The reaction O-H* + Ru(EtCp)2 → O-Ru(EtCp)* + EtCpH (Ru(EtCp)2 = bis(ethylcyclopentadienyl)ruthenium) at a full inhibitor layer of butyltrihydroxysilane (bound by Si(nBu)(OH)3 → SiC4H11O3* + H*; 2.8 per nm²), less one molecule per cell, on methylated amorphous SiO$_{2}$ with 2.8 Si-CH$_{3}$/nm² and 1.4 OH/nm² (model of SiOCH) (1.45 nm² supercell) was studied in optB88-vdW//r²SCAN+rVV10 (remark: not checked against measurements; one patch of a glass that a learned potential made; the slab may have a lower form), where its transition-state energy relative to the separated reactants equals 1.57 eV, its E$_{a}$ from the adsorbed state equals 2.76 eV, its ΔE$_{TS}$, inhibited minus uninhibited surface, each at its best site equals 0.76 eV, its E(adsorbed products) − E(separated reactants) equals 0.64 eV and its energy of the separated products relative to the separated reactants equals 1.74 eV.